Computed values

CsCrSe2 (space group R-3m)
functional: EV93
hole mass (harmonic mean over directions): 1.591 m_e
largest spin moment on one atom: 3.109 μB

Mg4As3P5 (space group P1)
functional: HSE06 hybrid DFT
remark: doubtful
hole mass (harmonic mean over directions): 0.844 m_e

BaCa4TeSe4 (space group C2/m)
functional: r2SCAN meta-GGA
hole mass (harmonic mean over directions): 0.482 m_e
energy of mixing from BaCa4Te5 and BaCa4Se5 in the C2/m structure: 8.917 meV/atom

Cd3AlGa2As3Se3 (space group Cm)
functional: r2SCAN meta-GGA
hole mass (harmonic mean over directions): 0.166 m_e
shear modulus (Hill average): 28.52 GPa
Young's modulus (Hill average): 74.09 GPa
energy of mixing from CdAlAsSe and CdGaAsSe in the R3m structure: 0.941 meV/atom
Poisson's ratio (Hill average): 0.299
longitudinal speed of sound in a polycrystal: 4.354 km/s

K2LiRhF6 (space group Fm-3m)
functional: r2SCAN meta-GGA
remark: doubtful
hole mass (harmonic mean over directions): 4.965 m_e

GeAs2 (space group Pbam), two-dimensional structure, 2 layers
functional: DFT-LDA
hole mass (harmonic mean over directions): 1.108 m_e

Cs2K3NaI6 (space group Cm)
functional: DFT (PBEsol)
hole mass (harmonic mean over directions): 1.109 m_e
energy of mixing from CsK2I3 and CsNa2I3 in the P-3m1 structure: 4.690 meV/atom

LaBiO3 (space group P2_1/c)
functional: r2SCAN meta-GGA
remark: doubtful
hole mass (harmonic mean over directions): 2.028 m_e